Computed values

1. aqueous reaction H3PO4 + Sc(OH)2(NHScF2(H2O))(H2O) → ScF2(OP(O)(OH)2)(H2O) + Sc(OH)2(NH2)(H2O), 1 M undissociated species in pure water, implicit solvent only: PBE0-D3(BJ)/SMD//B3LYP-D4 (remark: checked against only a few measurements) Gibbs energy of reaction at 25 °C -90.4 kJ/mol
2. aqueous reaction H3PO4 + H8O13Si8 (SMILES O[Si]12O[SiH]3O[SiH]4O[SiH]5O[SiH](O3)O[SiH](O[SiH](O5)O[SiH](O4)O1)O2) → H2O + H9O16PSi8 (SMILES O=P(O)(O)O[Si]12O[SiH]3O[SiH]4O[SiH]5O[SiH](O3)O[SiH](O[SiH](O5)O[SiH](O4)O1)O2), 1 M undissociated species in pure water, implicit solvent only: LC-ωPBE-D3(BJ)/SMD//B3LYP-D4 (remark: checked against only a few measurements) Gibbs energy of reaction at 25 °C 11.0 kJ/mol
3. the aqueous reaction CH3C(O)OOH + H12OSi6 (SMILES O[SiH]1[SiH2][SiH2][SiH2][SiH2][SiH2]1) → CH3COOH + H12O2Si6 (SMILES O[SiH]1O[SiH2][SiH2][SiH2][SiH2][SiH2]1), undissociated molecules at 1 mol/L in pure water, no explicit solvent: ωB97M-V/C-PCM//B3LYP-D4 (remark: checked against only a few measurements) Gibbs energy of reaction at 25 °C -516.9 kJ/mol
4. aqueous process that converts H₂O₂ + Sc(OH)₂(OScF(OH)(H₂O))(H₂O) to ScF(OH)(OOH)(H₂O) + Sc(OH)₃(H₂O), 1 M undissociated species in pure water, implicit solvent only: LC-ωPBE-D3(BJ)/SMD//B3LYP-D4 (remark: checked against only a few measurements) Gibbs energy of reaction at 25 °C 28.9 kJ/mol
5. reaction HOCl + SiH(GeH₃)₃ → HCl + Si(OH)(GeH₃)₃ in aqueous solution, 1 M undissociated species in pure water, implicit solvent only: DLPNO-CCSD(T)/CBS//B3LYP-D4 plus ωB97M-V/SMD solvation (remark: checked against only a few measurements) Gibbs energy of reaction at 25 °C -317.3 kJ/mol
6. reaction H₂O₂ + HfF₃(NH₂) → NH₃ + HfF₃(OOH) in aqueous solution, 1 M undissociated species in pure water, implicit solvent only: LC-ωPBE-D3(BJ)/SMD//B3LYP-D4 (remark: checked against only a few measurements) Gibbs energy of reaction at 25 °C -67.2 kJ/mol
7. aqueous reaction H15FSi10 (SMILES F[SiH]1[SiH]2[SiH2][SiH]3[SiH2][SiH]([SiH2]2)[SiH2][SiH]1[SiH2]3) + NH2OH → H18FNOSi10 (SMILES NO[SiH](F)[SiH]1[SiH2][SiH]2[SiH2][SiH2][SiH2][SiH]([SiH2]2)[SiH2]1), 1 M undissociated species in pure water, implicit solvent only: LC-ωPBE-D3(BJ)/SMD//B3LYP-D4 (remark: checked against only a few measurements) Gibbs energy of reaction at 25 °C -40.6 kJ/mol
8. reaction SiF₃(Si(GeH₃)₃) + H₂O₂ ⟶ SiF₃(OSi(GeH₃)₃) + H₂O (aqueous), 1 M undissociated species in pure water, implicit solvent only: PBE0-D3(BJ)/SMD//B3LYP-D4 (remark: checked against only a few measurements) Gibbs energy of reaction at 25 °C -476.2 kJ/mol
9. reaction HCl + Zn(OH)(TeH)(H₂O)₂ → ZnCl(OH)(H₂O)₂ + TeH₂ in aqueous solution, 1 M undissociated species in pure water, implicit solvent only: ωB97M-V/C-PCM//B3LYP-D4 (remark: checked against only a few measurements) Gibbs energy of reaction at 25 °C -30.7 kJ/mol
10. aqueous reaction H2O + H16Ge10 (SMILES [GeH2]1[GeH]2[GeH2][GeH]3[GeH2][GeH]1[GeH2][GeH]([GeH2]2)[GeH2]3) → H18Ge10O (SMILES [OH][GeH2][GeH]1[GeH2][GeH]2[GeH2][GeH2][GeH2][GeH]([GeH2]1)[GeH2]2), 1 M undissociated species in pure water, implicit solvent only: LC-ωPBE-D3(BJ)/SMD//B3LYP-D4 (remark: checked against only a few measurements) Gibbs energy of reaction at 25 °C 52.6 kJ/mol
11. aq. reaction yielding Si(OH)(NH₂)₃ + SiF₃(OP(O)(OH)₂) from Si(NH₂)₃(OSiF₃) + H₃PO₄, 1 M undissociated species in pure water, implicit solvent only: ωB97M-V/SMD//B3LYP-D4 (remark: checked against only a few measurements) Gibbs energy of reaction at 25 °C 34.4 kJ/mol, electronic energy of reaction 35.5 kJ/mol
12. reaction H₃PO₄ + AlCl₂(PH₂)(H₂O) → P(O)(OH)₂(OAlCl₂(H₂O)) + PH₃ in aqueous solution, 1 M undissociated species in pure water, implicit solvent only: r2SCAN-D4/SMD//B3LYP-D4 (remark: checked against only a few measurements) Gibbs energy of reaction at 25 °C -121.4 kJ/mol
13. reaction H₂O + Si(OH)₃(SiF₃) → SiH(OH)₃ + SiF₃(OH) in aqueous solution, 1 M undissociated species in pure water, implicit solvent only: PBE0-D3(BJ)/SMD//B3LYP-D4 (remark: checked against only a few measurements) Gibbs energy of reaction at 25 °C -118.0 kJ/mol
14. reaction S(O)₂(OH)(OOH) + SiF(OH)₂(CH₂SiH₃) → H₂SO₄ + SiF(OH)₂(OCH₂SiH₃) in aqueous solution, 1 M undissociated species in pure water, implicit solvent only: r2SCAN-D4/SMD//B3LYP-D4 (remark: checked against only a few measurements) Gibbs energy of reaction at 25 °C -311.3 kJ/mol
15. reaction CH₃C(O)OOH + SiH(CH₃)₃ → CH₃COOH + Si(OH)(CH₃)₃ in aqueous solution, 1 M undissociated species in pure water, implicit solvent only: PBE0-D3(BJ)/SMD//B3LYP-D4 (remark: checked against only a few measurements) Gibbs energy of reaction at 25 °C -429.4 kJ/mol
16. the aqueous reaction NH2OH + Si2H6 → SiH2(ONH2)(SiH3) + H2, undissociated molecules at 1 mol/L in pure water, no explicit solvent: r2SCAN-D4/SMD//B3LYP-D4 (remark: checked against only a few measurements) Gibbs energy of reaction at 25 °C -43.8 kJ/mol
17. aqueous-phase reaction [SiF₃(SiH₂BH₃)]⁻ + CH₃C(O)OOH → [SiF₃(OSiH₂BH₃)]⁻ + CH₃COOH, 1 M undissociated species in pure water, implicit solvent only: r2SCAN-D4/SMD//B3LYP-D4 (remark: checked against only a few measurements) Gibbs energy of reaction at 25 °C -512.0 kJ/mol
18. the aqueous reaction SiH2F(SiH3) + S(O)2(OH)(OOH) → SiH2F(OSiH3) + H2SO4, undissociated molecules at 1 mol/L in pure water, no explicit solvent: DLPNO-CCSD(T)/CBS//B3LYP-D4 plus ωB97M-V/SMD solvation (remark: checked against only a few measurements) Gibbs energy of reaction at 25 °C -566.1 kJ/mol
19. aqueous reaction SiF3(N(CH3)2) + H3PO4 → CH3(NHCH3) + SiF3(OP(O)(OH)2), 1 M undissociated species in pure water, implicit solvent only: LC-ωPBE-D3(BJ)/SMD//B3LYP-D4 (remark: checked against only a few measurements) Gibbs energy of reaction at 25 °C -20.3 kJ/mol
20. reaction of Ti(NH₂)₃(NHTi(NH₂)₃) with H₂O₂ in water to yield Ti(NH₂)₄ and Ti(NH₂)₃(OOH), 1 M undissociated species in pure water, implicit solvent only: PBE0-D3(BJ)/SMD//B3LYP-D4 (remark: checked against only a few measurements) Gibbs energy of reaction at 25 °C -43.0 kJ/mol
21. aqueous process that converts HF + Sc(OH)₂(OScCl₂(H₂O))(H₂O) to ScFCl₂(H₂O) + Sc(OH)₃(H₂O), 1 M undissociated species in pure water, implicit solvent only: ωB97M-V/C-PCM//B3LYP-D4 (remark: checked against only a few measurements) Gibbs energy of reaction at 25 °C -9.8 kJ/mol
22. the aqueous reaction NH2OH + GeH(GeH3)3 → Ge(GeH3)3(ONH2) + H2, undissociated molecules at 1 mol/L in pure water, no explicit solvent: ωB97M-V/SMD//B3LYP-D4 (remark: checked against only a few measurements) Gibbs energy of reaction at 25 °C 13.7 kJ/mol, electronic energy of reaction 16.4 kJ/mol
23. reaction HF + SiF₃(CH₂CH₂SiH₃) → SiH₃(CH₂CH₃) + SiF₄ in aqueous solution, 1 M undissociated species in pure water, implicit solvent only: PBE0-D3(BJ)/SMD//B3LYP-D4 (remark: checked against only a few measurements; the continuum hydrates HF too weakly) Gibbs energy of reaction at 25 °C -98.1 kJ/mol
24. reaction S(O)₂(OH)(OOH) + GeH(GeH₃)₃ → H₂SO₄ + Ge(OH)(GeH₃)₃ in aqueous solution, 1 M undissociated species in pure water, implicit solvent only: ωB97M-V/C-PCM//B3LYP-D4 (remark: checked against only a few measurements) Gibbs energy of reaction at 25 °C -361.0 kJ/mol
25. reaction CH₃C(O)OOH + SiF₂(OH)(CH₃) → CH₃COOH + SiF₂(OH)(OCH₃) in aqueous solution, 1 M undissociated species in pure water, implicit solvent only: LC-ωPBE-D3(BJ)/SMD//B3LYP-D4 (remark: checked against only a few measurements) Gibbs energy of reaction at 25 °C -318.2 kJ/mol
26. reaction SiH₂(CH₃)₂ + H₂O → SiH(OH)(CH₃)₂ + H₂ in aqueous solution, 1 M undissociated species in pure water, implicit solvent only: ωB97M-V/SMD//B3LYP-D4 (remark: checked against only a few measurements) Gibbs energy of reaction at 25 °C -73.4 kJ/mol, electronic energy of reaction -60.0 kJ/mol
27. reaction SiF₃(CH₂SiH₃) + NH₂OH → SiH₃(CH₃) + SiF₃(ONH₂) in aqueous solution, 1 M undissociated species in pure water, implicit solvent only: LC-ωPBE-D3(BJ)/SMD//B3LYP-D4 (remark: checked against only a few measurements) Gibbs energy of reaction at 25 °C -54.2 kJ/mol